Formula  Space group  Theory  Result
Sc4MgRu5  P4/mmm  r²SCAN  total magnetic moment per atom 0.00 μB/atom
Ba2Ni2Sb2N  C2/m  r²SCAN  plasma energy ħω_p 2.70 eV; rms Fermi velocity ⟨v_F²⟩^(1/2) 3.55 ×10⁵ m/s; ρ·λ 26.1 ×10⁻¹⁶ Ω m²; plasma frequency along the direction where it is lowest 1.39 eV; largest principal value of ω_p 3.28 eV; ρλ product along the best axis 18.4 ×10⁻¹⁶ Ω m²
AgScS2  R3m  r²SCAN  CBM effective mass 0.75 m₀
Sc3Zr2N4  R-3m  r²SCAN  plasma energy ħω_p 3.47 eV; rms Fermi velocity ⟨v_F²⟩^(1/2) 4.36 ×10⁵ m/s; ρ·λ 18.6 ×10⁻¹⁶ Ω m²; plasma frequency along the direction where it is lowest 1.63 eV; largest principal value of ω_p 4.09 eV; ρλ product along the best axis 13.5 ×10⁻¹⁶ Ω m²
YPt3Sn  I4mm  r²SCAN  ρ × λ (worst axis) 17.8 ×10⁻¹⁶ Ω m²
Ti6C4P  Cmcm  r²SCAN  ratio of absorption cross-section to particle volume for a small sphere suspended in water at wavelengths of 400 to 700 nm 12 μm²/μm³; ratio of absorption cross-section to particle volume for a small sphere suspended in water at wavelengths of 700 to 1350 nm 5.5 μm²/μm³
Tl2MnSiSe4  I-42m  r²SCAN+rVV10  electric field gradient V_zz at Si -0.094 ×10²¹ V/m²; electric field gradient asymmetry η at the silicon nucleus 0.00; electric field gradient V_zz at Se 22.4 ×10²¹ V/m²; electric field gradient asymmetry η at the selenium nucleus 0.07
Rb2LiLuBr6  Fm-3m  r²SCAN+rVV10  n(Rb 4p) per atom summed over filled states 6.0; occupied Rb 4p band centre relative to the VBM -9.41 eV; n(Lu 5d) per atom summed over filled states 1.9; n(Lu 4f) per atom summed over filled states 14; occupied Lu 4f band centre relative to the VBM -3.42 eV; n(Br 4p) per atom summed over filled states 5.6